First-principles data

- rhombohedral Ga<sub>4</sub>AlP<sub>2</sub>Bi<sub>3</sub> (space group No. 160): PET-OMat-S (machine-learned potential) lowest optical phonon at the zone centre (negative if imaginary) 25.73 cm⁻¹
- rhombohedral LuNbO<sub>2</sub> (space group No. 166): DFT (PBEsol) density of states within about 0.2 eV of the Fermi level 0.398 states/eV per atom, mean Fermi velocity 6.122 10⁵ m/s